Computed values

[RPA+rSE@PBEsol//r2SCAN+rVV10] H2O on Si(100)-(2×1) where every dimer carries one NH2 on one atom and one H on the other, the NH2 always on the same side of the row, intact molecule, surface coverage 0.85 nm^-2 (remark: not checked against measurements): adsorbate binding energy Eb (more negative = stronger binding) = -0.55 eV
[PBEsol] Au (Fm-3m), jump of one solute Mo atom into a neighboring Au vacancy, d = 2.92 Å, Δ(x, y, z) = (0, 0.5, 0.5) in fractional coordinates (remark: not checked against measurements; sensitive to the k-points; not relaxed in its magnetic state; may depend on the cell's size): saddle-point energy relative to the initial state = 1.27 eV
[r2SCAN molecular dynamics] monolayer of MoS2, then modified (S replaced by O: 2.9 per nm²), recoil ejection of MoO from the surface, kick along the outward normal to the group MoO as a whole with ligands that it shared with its neighbours, which has 4 Mo-S, 1 Mo-O and 2 O-Mo bonds to the surface and whose Mo lies 1.66 Å below the highest atom, 1.40 nm² cell at 0 K, one trajectory after a recoil of 19.29 eV: potential energy change at 95.3 fs = 12.81 eV, potential energy change at 118.99 fs = 13.37 eV, potential energy change at 144.76 fs = 12.83 eV, potential energy change at 183.36 fs = 12.77 eV, potential energy change at 220.67 fs = 13.24 eV
[rev-vdW-DF2//r2SCAN+rVV10] clean TiC(100), reaction HfCl4 → HfCl3* + Cl* at a full inhibitor layer of butanethiol (bound by BuSH → C4H9S* + H*; 2.5 per nm²), less one molecule per cell,, slab cell with a surface area of 1.21 nm² (remark: not checked against measurements): saddle-point energy relative to the isolated reactants = -1.53 eV, surface reaction barrier starting from the adsorbed state = 1.16 eV, ΔETS, inhibited minus uninhibited surface, each at its best site = -0.59 eV, reaction energy to the adsorbed products, relative to the separated reactants = -1.58 eV
[PBEsol on r2SCAN geometries] Cu interstitial in a-AlN, EF = Eg/2 above the VBM (remark: not checked against measurements; a learned potential made the glass): lowest-energy charge state = 1 e
[ωB97M-V//r2SCAN+rVV10] ZnF2(110) with one added ZnF2 unit, reaction Zn(CH3)* + F* + Al(CH3)3(g) → Zn(CH3)2* + AlF(CH3)2(g) at the added Zn atom (originally bonded to 5 F), 1.65 nm² cell (remark: not checked against measurements; a state may be metastable): reaction energy of ligand uptake = -0.23 eV
[HSE06] alpha-quartz SiO2 (P3221), hafnium hopping between interstitial positions, path: the lowest for long-range travel along one line, charge +4 (remark: depends on the cell's size; a rival form or path lies close; not checked against measurements): ΔVm (> 0 if the migration barrier rises under compression) = 14.2 Å3, dE_m/dε for in-plane biaxial strain, (001) plane (ε > 0 in tension) = -153 meV/%, lowest (signed) strain coefficient of the migration energy among orientations, under uniaxial tension along [100] = -100 meV/%, (∂Em/∂ε)_max over orientations, uniaxial stress along [100], tension positive = -55 meV/%
[scalar-relativistic r2SCAN] an isolated pair of neutral Ar and Mn atoms, lowest electronic state found, the interaction energy over the bare nuclei's repulsion (remark: not checked against measurements): screening function at r = 0.5 Å = 0.0688, screening function at r = 0.6 Å = 0.0483, screening function at r = 0.7 Å = 0.0323, screening function at r = 0.8 Å = 0.0215, screening function at r = 0.9 Å = 0.0151, screening function at r = 1 Å = 0.0113
[DD-PBE0] one N atom replacing one O atom in a-InGaZnO4 at a reduced density of 5.53 g/cm³, parent site O, CN = 4: Zn (1.98 Å), In (2.15, 2.40, 2.40 Å) (remark: a learned potential made the glass; not checked against measurements, and a related check on crystals missed; a single hole may be bound too weakly; one site in one model): effective electron–electron correlation energy U = -0.59 eV
[LAK + Boltzmann transport with a constant mean free path] LaAuSb2 (P4/nmm), r2SCAN structure (remark: not checked against measurements; without dispersion, so weakly bound layers or chains may lie too far apart): orbital MR (B ⊥ I, Bλ = 100 T nm, three-axis average) = 2.0 %, orbital MR (B ⊥ I, Bλ = 1000 T nm, three-axis average) = 66 %, longitudinal orbital MR (three-axis average, field × mean free path = 100 T nm) = 0.97 %, longitudinal orbital MR (three-axis average, field × mean free path = 1000 T nm) = 13 %
[HSE06] ordered Hf0.5Zr0.5O2 (Pc), vacancy-vacancy pair (V_O–V_Zr), ferroelectric orthorhombic phase with alternating (001) planes of Hf and Zr, q = -1, S = 1/2, at the O site neighboring 1 Hf and 2 Zr at 2.11 Å on average, near-C1 symmetry (remark: this charge is never the stable one): total spin population on the Hf atoms = -0.02 electrons, total spin population on the O atoms = 1.03 electrons, total spin population on the Zr atoms = -0.01 electrons
[transition-state theory on r2SCAN+rVV10] H-terminated Si(001)-(2×1), reaction SiHCl(g) + H* → SiH2Cl* (insertion in a surface bond) at a surface Ge atom next to Si, lateral cell area of 2.36 nm² (remark: not checked against measurements; a lower path may exist): decadic logarithm of the rate per available site in 1/s, from the gas phase over the barrier, at 1 Torr and 1000 °C = 4.3, log10(k/s⁻¹) from the adsorbed state at 400 °C = 10.9, log10(k/s⁻¹) from the adsorbed state at 600 °C = 11.4, log10(k/s⁻¹) from the adsorbed state at 800 °C = 11.6, log10(k/s⁻¹) from the adsorbed state at 1000 °C = 11.8
[r2SCAN+rVV10] polar orthorhombic HfO2 (space group Pca2_1) with 6.25% of the cations replaced by Gd and 6.25% by Ta, zero pressure, one Hf28Gd2Ta2O64 SQS: ECN of Gd = 6.8, d_mean(Gd), bond length = 2.285 Å, ECN of Hf = 6.7, d_mean(Hf), bond length = 2.132 Å, ECN of Ta = 6.6, d_mean(Ta), bond length = 2.045 Å
[transition-state theory on optB88-vdW//r2SCAN+rVV10] clean Mo(110) surface, reaction Hf(NMe2)4 → C8H23HfN4* + H* (by C-H scission; Hf(NMe2)4 = tetrakis(dimethylamido)hafnium) at a full inhibitor layer of acetylacetone (enol) (bound by Hacac → C5H7O2* + ½ H2; 3.3 per nm²), cell footprint 1.54 nm², gas pressure set to 10 Pa (remark: not checked against measurements; with estimated vibrations): Arrhenius activation energy at 250 °C, relative to the adsorbed state = 2.13 eV, lg(k/s⁻¹) for the reaction starting from the adsorbed state, 250 °C = -11.4, log10 γ (γ = reaction probability per collision) at 250 °C = -22.6
[r2SCAN] amorphous In-Ga-Zn oxide (In:Ga:Zn = 3:1:2), O atom (bonded to 1 In and 2 Zn; 3.07 Å from the defect) at an O vacancy holding one H (charge +1; as H on metal; the missing O was bonded to 1 In, 1 Ga and 2 Zn; nearest metals Zn at 2.0 Å, Zn at 2.0 Å, In at 2.5 Å, Ga at 2.9 Å and Ga at 3.2 Å) (remark: not checked against measurements; a learned potential made the glass; without the cell's charged background, about 0.2 eV higher per unit of positive charge; with the core hole its sign may differ): O 1s binding energy shift without final-state effects, relative to the O average in the defect-free film = -0.65 eV, O 1s binding energy shift in the initial-state approximation, relative to the same atom without the defect = 0.12 eV
[r2SCAN] the hcp Ti(0001) / Al-terminated θ-CuAl2(110) junction, listed from the bottom up, matched at 3:1 surface cells, strained by up to 3%, close-packed rows parallel (remark: this method missed its lab check; an idealized interface): Wad (CuAl2 on Ti) = 3.44 J/m²
[optB88-vdW//rev-vdW-DF2] the reaction Ru(PhEt)(chd)* → Ru(chd)* + PhEt* on Ru(0001) precovered with 1.3 PhEt per nm², 1.59 nm² cell, PhEt: ethylbenzene, chd: 1,3-cyclohexadiene (remark: the same calculation in rev-vdW-DF2 missed its lab check on clean surfaces' barriers; any barrier to entering the layer is left out; the saddle is mainly another motion than the bond's breaking): transition-state energy relative to the gas-phase reactant = -0.31 eV
[PW6B95-D3(BJ)//ωB97X-D3(BJ)] gas-phase reaction HF + Si(OH)(OSiH3)3 → H2O + SiF(OSiH3)3, second reactant: a molecular model of a lone silanol; surface modeled: silica (remark: not checked against measurements): activation enthalpy at 298 K relative to the separated reactants on the singlet surface = 59.8 kJ mol⁻¹
[r2SCAN+rVV10] wurtzite Al0.67Sc0.33N with substitutional Mg on 6.25% of cations, charge-compensated by N vacancies on 2.08% of the N sublattice, zero pressure, one Al29Sc16Mg3N47 SQS: mean Born effective charge of Al, ⊥ c = 2.62 e, mean Born dynamical charge of Al along [0001] or [001] (c axis) = 2.76 e, mean Born effective charge of Sc, ⊥ c = 2.98 e, mean Born dynamical charge of Sc along [0001] or [001] (c axis) = 3.25 e, mean Born effective charge of Mg, ⊥ c = 1.80 e, mean Born dynamical charge of Mg along [0001] or [001] (c axis) = 1.81 e
[TASK on r2SCAN geometries] Si-site-doped SiGe (F-43m) with 3.7×10²⁰ Ga atoms per cm³ (1.56% of that sublattice), ordered alloy, periodic dopants in charge state q = 0, undoped lattice parameters from r2SCAN, w/o SOC (remark: not checked against measurements): cell volume times rms matrix element of the dopant potential between valence states separated by 0.49 Å⁻¹ and lying 0.26 eV from the band edge = 53 eV Å³
[PBE0-D3(BJ)] gas-phase reaction Sn(OMe)4 + H2S → Sn(OMe)3(SH) + MeOH: magnitude of the imaginary vibrational frequency at the first-order saddle point = 658 cm⁻¹, S-H distance of the breaking bond at the TS = 1.517 Å, Sn-O distance of the breaking bond at the TS = 2.042 Å, length of the incipient O-H bond at the first-order saddle point = 1.359 Å, length of the incipient Sn-S bond at the first-order saddle point = 2.708 Å
[TASK on r2SCAN geometries] GaN:Sn (P63mc, [Sn] = 1.2×10²¹ cm⁻³, 2.78% of Ga sites), periodic neutral impurities, r2SCAN lattice of the undoped host, spin-orbit coupling neglected (remark: not checked against measurements): Fermi level position above the CBM (pristine host, same electron density, compensating jellium) = 1.334 eV
[PBE0-D3(BJ)] gas-phase reaction MgBr2 + NH3 → MgBr(NH2) + HBr (remark: not checked against measurements): reaction enthalpy at 298 K = 142.4 kJ mol⁻¹, reaction entropy at a temperature of 298 K and a pressure of 1 bar = 15 J/(mol K)
[r2SCAN + Boltzmann transport] annealed fcc Cu(110) surface with 7.4 randomly deposited N atoms per nm², mean of 2 realizations, slab cross-section 108 Å² (remark: this method missed its lab check): diffuse scattering fraction 1 - p (0 for specular scattering) = 0.852, thickness-normalized surface resistivity contribution, Δρ·t per surface, thick film, current-direction average = 11.21 μΩ cm nm, dρ/d(1/t) per surface in the thick-film limit, J ∥ [1-10] = 11.96 μΩ cm nm, dρ/d(1/t) per surface in the thick-film limit, J ∥ [001] = 10.45 μΩ cm nm